Formula & Symmetry & Method & Remark & Highest zone-center phonon frequency [cm-1] \\
\hline
In$_{4}$GaP$_{3}$Sb$_{2}$ & Imm2 & GGA-PBEsol & without LO-TO splitting & 306 \\
alpha-Ti & - & PET-MAD-S 1.6 (machine-learned potential) & without LO-TO splitting & 192 \\
Y$_{3}$CuAl$_{3}$Ge$_{2}$ & P-62m & GGA-PBEsol & without LO-TO splitting & 312 \\
TiIrRhIn & I-4m2 & PET-OMAD-S (machine-learned potential) & without LO-TO splitting & 236 \\